DFT results

| Compound | Space group | Case | Method | Volume [Å³ per atom] |
|---|---|---|---|---|
| TiPtSSe<sub>3</sub> | No. 6 | (100) biaxial strain, ε = +0.75% | HSE06+D3(BJ) | 19.5 |